Calculated properties

We ran r2SCAN+D4 on Ag3Hg2In3Te4Se4 (No. 3) and found that its energy of mixing from Ag3Hg2In3Te8 and Ag3Hg2In3Se8 in the P-4 structure is 11.52 meV/atom. We ran r2SCAN meta-GGA on Ag3Hg2In3Te2Se6 (No. 1) and found that its energy of mixing from Ag3Hg2In3Te8 and Ag3Hg2In3Se8 in the P-4 structure is 8.022 meV/atom. We ran r2SCAN+D4 on Ag3Hg2In3Te6Se2 (No. 1) and found that its energy of mixing from Ag3Hg2In3Te8 and Ag3Hg2In3Se8 in the P-4 structure is 8.382 meV/atom.